YInSSe2 [R3m], sheet, 3 layers by PBE+D3(BJ) (remark: doubtful) -> ionization energy 6.90 eV
ordered GaTe0.5Se0.5 [Cm] by r²SCAN+D3(BJ) -> volume 27.5 Å³/atom
Hf2Nb3 [Fmmm] by PBEsol (remark: doubtful: it includes the strain energy of another functional's geometry) -> formation energy 0.11 eV/atom
gallium(III) nitride, free-standing 2D crystal by vdW-DF-cx -> ionization energy 5.36 eV
In2GaNAs2 [Imm2], (1 0 0) surface, 5.9 Å film by r2SCAN -> calculated smallest direct gap 1.030 eV
L12 ScPt3 [Pm-3m], Y substituting for Sc, 1 in 8 by PET-OMat-S (machine-learned potential) -> substitution energy 0.30 eV
BaSrZnAs2 [P3m1] by PBE+D3(BJ) (remark: doubtful) -> density of states within about 0.2 eV of the Fermi level 0.151 states/eV per atom
β-Si3N4 [P63/m] by HSE06 -> calculated widest gap near the Fermi level 5.794 eV, calculated gap between filled and empty levels 5.794 eV; vs experimental value: Si3N4 (amorphous): band gap 5.0 eV (298 K)
rutile germania [P42/mnm], (1 0 0) surface, 13.3 Å film by PBEsol -> ionization energy 8.29 eV
scandium aluminate [R3c], (11-20) surface, 10.2 Å film by r²SCAN+D3(BJ) -> ionization energy 6.93 eV
TiAlN2 [P3m1], (11-20) surface, 6.3 Å film by PBEsol -> surface energy 1.77 J/m2
FeCo2 [Cmcm], (0 0 1) surface, 4.1 Å film by vdW-DF-cx -> density of states within about 0.2 eV of the Fermi level 1.168 states/eV per atom, spin polarisation near the Fermi level -64.81 %, largest spin moment on one atom 2.714 μB
MnSe, (001) film, about 10 Å thick by LDA -> work function 4.40 eV
ordered In0.6Ga0.4P0.4As0.6 [R3m], (11-20) surface, 4.1 Å film by HSE06 -> ionization energy 5.73 eV
ferroelectric LN [R3c], (11-20) surface, 7.8 Å film by PBE -> electron affinity 4.12 eV; vs experimental value: LiNbO3 (R3c): electron affinity 1.5 eV
rhombohedral antimony [R-3m], (10-11) surface, 18.0 Å film by PBE -> density of states within about 0.2 eV of the Fermi level 0.180 states/eV per atom
MnP-type PdGe [Pnma], Si substituting for Ge, 6.25% Si by PBEsol -> density of states within about 0.4 eV of the Fermi level 0.279 states/eV per atom
TiCrN2 [P4/mmm], (110) surface, 8.3 Å film by PBE -> work function 3.21 eV
HfSSe [P3m1], free-standing 2D crystal, 2 layers by PBE+D3(BJ) -> ionization energy 5.69 eV
orthorhombic cobalt monophosphide, (1 0 0) surface, 10.0 Å film by PBEsol -> density of states within about 0.2 eV of the Fermi level 0.552 states/eV per atom
ordered Hf0.5Ti0.5S2 [P2/m], free-standing 2D crystal, 1 layer by HSE06 -> calculated smallest direct gap 1.153 eV
ordered TiSi0.5Ge0.5 [Pmmm], neutral Ti vacancy (V_{Ti}) (site 1 of 2), 32-atom cell, from the pure elements by PBE -> formation energy 1.88 eV
MnZnS2 [P4/mmm] by PBE -> density of states within about 0.4 eV of the Fermi level 0.231 states/eV per atom, spin polarisation near the Fermi level 15.26 %, highest zone-centre vibration of the computed cell 285.7 cm⁻¹, largest spin moment on one atom 4.433 μB, energy of mixing from MnS and ZnS in the Fm-3m structure -9.345 meV/atom
W4SeS7 [Cm], neutral S vacancy (site 5 of 7), 24-atom cell by HSE06@PBE -> calculated widest gap near the Fermi level 1.011 eV, calculated gap between filled and empty levels 1.011 eV
MnCo2Pd [P4mm], (1 1 0) surface, 7.8 Å film by PBE -> work function 4.48 eV
HfTi4S3Se7 [P3m1], P substituting for S (site 3 of 3), 16.7% P by PBE+D3(BJ) -> density of states within about 0.4 eV of the Fermi level 0.326 states/eV per atom
palladium ditelluride [Pa-3], neutral Te vacancy (V_{Te}), 24-atom cell, Te-rich by PBE (remark: doubtful) -> formation energy 1.39 eV
NiAs-type PtSn [P63/mmc], neutral Sn vacancy (V_{Sn}), 32-atom cell by TPSS -> density of states within about 0.4 eV of the Fermi level 0.386 states/eV per atom
Sc3YIn2Al3N9 [P31m] by PBEsol -> density 5.601 g/cm³, mean distance to the nearest neighbour 2.152 Å, lattice constant a 5.421 Å, lattice constant c 7.694 Å, mean distance from In to its 6 nearest neighbours 2.311 Å, mean distance from Y to its 6 nearest neighbours 2.334 Å
Ta4SiC3 [Pm-3m] by PET-OMat-S (machine-learned potential) -> energy of mixing from TaC and TaSi in the Fm-3m structure 349.7 meV/atom
FeSi-type ruthenium monosilicide, (0 0 1) surface, 4.7 Å film by PBEsol -> work function 4.71 eV
Ta2Mo [Fmmm] by r2SCAN -> density of states within about 0.4 eV of the Fermi level 0.849 states/eV per atom